At the r2SCAN meta-GGA level, oxygen interstitial (O_i) in amorphous Ga-Zn oxide with Ga:Zn = 1:2 (site that relaxes to a peroxide ion in charge state 0, with one O bonded to two Ga at 1.94 and 1.94 Å and the second O to two Zn at 2.05 and 2.06 Å, E_F = E_CBM, μ referenced to ½O2) (remark: a learned potential made the glass; not checked against measurements, and a related check on crystals missed; one site in one model; the holes would rather be in the valence band) shows a formation energy (charge 0) of 0.87 eV. At the HSE06 hybrid DFT level, a Si vacancy near the interface of ZrO2/SiO2 on Si(001) (1.7 Å into the Si from interface 1, the upper (001) face of Si against SiO2, at a site bonded to 4 Si, Fermi level at the VBM of Si, against Si) (remark: one site in one model; a nearby site is lower; a lower state of another sort isn't counted; the defect moves or rebonds away from this site; includes a wider rearrangement of the stack; not checked against measurements) shows a formation energy (charge +1) of 3.14 eV. According to HSE06 hybrid DFT, an O vacancy near the interface of SiO2 on relaxed Si0.25Ge0.75(001) (1.6 Å into the amorphous SiO2 from interface 2, at a site bonded to 2 Si, Fermi level at the VBM of Si0.25Ge0.75, against O2 molecules) (remark: one site in one model; not checked against measurements) has a formation energy (charge +2) of 7.73 eV, a formation energy (charge +1) of 7.61 eV and a formation energy (charge 0) of 5.16 eV. At the r2SCAN meta-GGA level, Ge on Si's site near the interface of SiO2 on Si0.5Ge0.5(001) strained to Si (1.2 Å into the amorphous SiO2 from interface 1, at a site bonded to 4 O, Fermi level at the VBM of Si0.5Ge0.5, against Ge and Si) (remark: one site in one model; not checked against measurements) shows a formation energy (charge 0) of 3.77 eV. According to RPBE//rev-vdW-DF2, atomic hydrogen on the Si-terminated (011) surface of IrSi (lattice axes b < a < c), precovered with 10.2 H atoms per nm² (A = 1.57 nm²) (remark: the same calculation in rev-vdW-DF2 missed its lab check on clean surfaces) has a formation energy (against H2(g)) of -0.06 eV and a change in adsorption energy from the clean surface (positive if weaker) of 0.17 eV. According to RPBE//rev-vdW-DF2, SiHI2 adsorbed on Si-terminated Mo3Si(110) precovered with 5.9 I per nm² (1.35 nm² cell) (remark: the same calculation in rev-vdW-DF2 missed its lab check on clean surfaces; the layer rearranges into a higher form than its reference, and a lower one may exist) has a formation energy (against HI(g), SiH4(g) and H2(g)) of 0.65 eV. According to r2SCAN meta-GGA, interstitial O near the interface of amorphous HfO2 on amorphous InGaZn4O7 (0.1 Å into the amorphous InGaZn4O7 from interface 2, bonded to 2 O at charge +2, bonded to 1 Ga + 1 Hf + 1 Zn at charge -2, Fermi level at the VBM of amorphous InGaZn4O7, against O2 molecules) (remark: one site in one model; not converged with the cell's size; not checked against measurements) has a formation energy (charge -2) of 2.15 eV. At the HSE06 hybrid DFT level, near-interface H interstitial in HfSiO4/Si(001) (3.7 Å into the Si from interface 1, the upper (001) face of Si against HfSiO4, bonded to 2 Si at charge +1, bonded to 1 Si at charge -1, Fermi level at the VBM of Si, against H2 molecules) (remark: one site in one model; not checked against measurements) shows a formation energy (charge 0) of 1.50 eV. According to HISS, oxygen interstitial near the heterointerface of an amorphous Al2O3 film on amorphous In3GaZn2O8 (2.8 Å into the amorphous In3GaZn2O8 from interface 1, bonded to 1 In + 1 O + 1 Zn at charge +2, bonded to 1 Al + 2 In + 1 Zn at charge -2, Fermi level at the VBM of amorphous In3GaZn2O8, against O2 molecules) (remark: one site in one model; its depth differs with its charge; not checked against measurements) has a formation energy (charge -1) of 3.47 eV and a formation energy (charge -2) of 4.67 eV. At the RPBE//rev-vdW-DF2 level, atomic H on CsCl-type RuSi (110), Ru/Si termination, N precoverage 6.2 nm⁻² (A = 0.97 nm²) (remark: the same calculation in rev-vdW-DF2 missed its lab check on clean surfaces; the surface itself rearranges) shows a formation energy (against H2(g)) of -0.01 eV and a change in adsorption energy from the clean surface (positive if weaker) of 0.08 eV. At the RPBE//rev-vdW-DF2 level, CH2CH adsorbed on the Ir (100) facet (remark: the same calculation in rev-vdW-DF2 missed its lab check; some starts fell apart, so it may be short-lived) shows a formation energy (against CH4(g) and H2(g)) of 1.81 eV. According to HSE06+D3(BJ), W_Hf near the interface of monolayer WSe2 capped with amorphous HfO2 (2.7 Å into the amorphous HfO2 from interface 1, at a site bonded to 7 O, Fermi level at the VBM of monolayer WSe2, against bcc W and hcp Hf) (remark: one site in one model; includes a wider rearrangement of the stack; a hybrid's energy for a metal is a doubtful reference; not checked against measurements) has a formation energy (charge -2) of 11.02 eV.